Calculated properties

[SCAN] wurtzite Si0.5Ge0.5, +1.5% biaxial strain in the (0001) plane: CBM effective mass = 0.14 m0
[GGA-PBE] YNbO4 (space group Cmmm, #65), at 2.5 GPa: CBM effective mass = 0.87 m0
[GGA-PBE] Cu3VSe2S2 (space group Cmm2, #35), +2.4% biaxial strain in the (010) plane: CBM effective mass = 1.66 m0
[GGA-PBE] Cd3HgS2Se2 (space group Cm, #8): CBM effective mass = 0.04 m0
[DFT-LDA] LiSb2NbO6 (space group P4mm, #99): CBM effective mass = 0.58 m0
[rev-vdW-DF2] Mg4GeSiO8 (space group P3m1, #156): CBM effective mass = 0.40 m0
[TPSS] Ca2BiNbO6 (space group I4/m, #87): CBM effective mass = 0.64 m0
[DFT-LDA] RbBiF4 (space group R-3m) (remark: doubtful): CBM effective mass = 1.25 m0
[PBE+D3(BJ)] CdPbO2 (space group P2_1/m, #11), on the lattice of CdSnO2: CBM effective mass = 0.30 m0
[PBEsol+D3(BJ)] In2GaAlO6 (space group P-6m2, #187): CBM effective mass = 0.22 m0
[GGA-PBEsol] cubic perovskite RbZnF3 (space group Pm-3m), -1% biaxial strain in the (110) plane: CBM effective mass = 0.42 m0
[GGA-PBE] Sr2AlNbO6 (space group P4/mmm, #123) (remark: doubtful): CBM effective mass = 0.43 m0
[GGA-PBEsol] cubic Cs3AlF6 (space group Fm-3m, #225), +2% uniaxial strain along [111]: CBM effective mass = 0.43 m0
[r²SCAN] ordered Ge0.25Si0.75O2 (space group C2, #5), +2.4% biaxial strain in the (001) plane, other dimensions held: CBM effective mass = 0.59 m0
[rev-vdW-DF2+U] SrAl2SnO6 (space group R32, #155): CBM effective mass = 0.27 m0
[GGA-PBEsol] Sn2ZrTiO6 (space group Pmm2, #25), -3% uniaxial strain along [010]: CBM effective mass = 0.32 m0
[AM05] TaNbV2O10 (space group Pm, #6) (remark: doubtful): CBM effective mass = 1.41 m0
[r²SCAN] PtS2, atomically thin sheet: CBM effective mass = 0.39 m0
[DFT-LDA] cubic perovskite CsCdF3 (space group Pm-3m), +1% biaxial strain in the (111) plane: CBM effective mass = 0.38 m0
[GFN1-xTB (tight binding)] ordered MoS1.5Se0.5, atomically thin sheet: CBM effective mass = 0.55 m0
[GGA-PBEsol] Sr2HfTiO6 (space group Amm2, #38), +3% shear strain between [001] and [100]: CBM effective mass = 2.22 m0
[DFT-LDA] ordered Ge1.5Si1.5N4 (space group Pm, #6), +0.8% biaxial strain in the (010) plane: CBM effective mass = 0.43 m0
[GGA-PBE] Ba2TiSnO6 (space group P4/mmm), -2.4% biaxial strain in the (100) plane, other dimensions held (remark: doubtful): CBM effective mass = 0.68 m0
[PBE+D3(BJ)] CuAu-ordered GaAs0.5P0.5 (space group P-4m2, #115), -4.5% biaxial strain in the (001) plane: CBM effective mass = 0.35 m0